Simulation summary

We ran r2SCAN on Ta_i in m-HfO2 (net spin 1 μB at charge +2 and 0 μB at charge +1) (remark: such values missed their lab check) and found that its Franck–Condon energy E_FC in final charge state +2, from the ground-state geometry of initial charge state +1 is 0.74 eV, its Huang–Rhys S of the final charge state +2 after a vertical transition at the geometry of charge state +1 is 22, its energy of the effective phonon mode at charge +2, 1D configuration coordinate for the +2/+1 transition is 25 meV, its Franck–Condon energy E_FC in final charge state +1, from the ground-state geometry of initial charge state +2 is 0.69 eV, its Huang–Rhys S of the final charge state +1 after a vertical transition at the geometry of charge state +2 is 20 and its energy of the effective phonon mode at charge +1, 1D configuration coordinate for the +2/+1 transition is 24 meV. We ran HSE06 on a H_i-Pt_Si pair in Si (net spin 1 μB at charge 0 and 0 μB at charge -1) (remark: the spin is unsure; such values missed their lab check) and found that its Franck–Condon energy E_FC in final charge state 0, from the ground-state geometry of initial charge state -1 is 0.15 eV, its Huang–Rhys S of the final charge state 0 after a vertical transition at the geometry of charge state -1 is 13, its energy of the effective phonon mode at charge 0, 1D configuration coordinate for the 0/-1 transition is 11 meV, its Franck–Condon energy E_FC in final charge state -1, from the ground-state geometry of initial charge state 0 is 0.14 eV, its Huang–Rhys S of the final charge state -1 after a vertical transition at the geometry of charge state 0 is 9.7 and its energy of the effective phonon mode at charge -1, 1D configuration coordinate for the 0/-1 transition is 15 meV. When interstitial N in 4H-SiC (P63mc) (net spin 1 μB at charge 0 and 0 μB at charge -1, in a metastable form at charge -1) is calculated with r2SCAN (remark: such values missed their lab check), the Franck–Condon energy E_FC in final charge state 0, from the ground-state geometry of initial charge state -1 is 1.02 eV, the Huang–Rhys S of the final charge state 0 after a vertical transition at the geometry of charge state -1 is 22, the energy of the effective phonon mode at charge 0, 1D configuration coordinate for the 0/-1 transition is 43 meV, the Franck–Condon energy E_FC in final charge state -1, from the ground-state geometry of initial charge state 0 is 0.67 eV, the Huang–Rhys S of the final charge state -1 after a vertical transition at the geometry of charge state 0 is 12 and the energy of the effective phonon mode at charge -1, 1D configuration coordinate for the 0/-1 transition is 51 meV. We ran DD-r2SCAN on Hf_Si in β-Si3N4 (net spin 1 μB at charge -1 and 0 μB at charge -2) (remark: such values missed their lab check) and found that its Franck–Condon energy E_FC in final charge state -1, from the ground-state geometry of initial charge state -2 is 1.67 eV, its Huang–Rhys S of the final charge state -1 after a vertical transition at the geometry of charge state -2 is 32, its energy of the effective phonon mode at charge -1, 1D configuration coordinate for the -1/-2 transition is 48 meV, its Franck–Condon energy E_FC in final charge state -2, from the ground-state geometry of initial charge state -1 is 1.28 eV, its Huang–Rhys S of the final charge state -2 after a vertical transition at the geometry of charge state -1 is 22 and its energy of the effective phonon mode at charge -2, 1D configuration coordinate for the -1/-2 transition is 52 meV.